Simulation summary

At the optB86b-vdW on r²SCAN geometries level, Cr dissolved in iridium monosilicide (IrSi) (Pnma) (rich limits set by the pure elements or spontaneous vacancies, ignoring other compounds) (remark: the same calculation in r2SCAN missed its lab check) shows an equilibrium activation energy for diffusion by the Ir vacancy mechanism, relative to its most stable site (Ir-rich limit) of 4.38 eV and an activation energy for Ir-vacancy-mediated diffusion at equilibrium under Si-rich conditions, referenced to the most stable site of 3.08 eV.
According to optB86b-vdW on r²SCAN geometries, Ca dissolved in iridium oxide (IrO2) (P42/mnm) (rich limits set by the pure elements or spontaneous vacancies, ignoring other compounds) (remark: the same calculation in r2SCAN missed its lab check; this route is in doubt) has an equilibrium activation energy for diffusion by the Ir vacancy mechanism, relative to its most stable site (Ir-rich limit) of 7.44 eV and an activation energy for Ir-vacancy-mediated diffusion at equilibrium under O-rich conditions, referenced to the most stable site of 4.60 eV.